Calculated properties

formula, case, functional, remark, dielectric constant along c between fields of ±1 MV/cm, "induced dipole moment per unit volume at 1 MV/cm along +c or −c, whichever is dielectrically stiffer [μC cm⁻²]", "charged energy density at 1 MV/cm along c, in the less polarisable sense [J/cm³]", "field-induced polarisation along c at 1 MV/cm, softer sense [μC cm⁻²]", c-axis energy storage density (ESD) at 1 MV/cm for the softer polarity [J/cm³]
"(Be, W) co-doped rutile TiO₂ with 1 Be and 1 W on Ti sites in 16 formula units", "configuration: lowest energy found, geometry: stress-free, space group: P1, axes: ideal rutile with a ≤ b, single domain, 0 K, fixed strain", r2SCAN+rVV10 with PBEsol's Born charges and ε∞, "this method missed its lab check; the rutile cell is partly reconstructed; the rutile cell can't hold a distortion that may lower it; the cell is polar, so this may be a frozen ferroelectric's response; undoped rutile TiO2 comes out much too soft", 139, 11.96, 5.62, 12.41, 5.95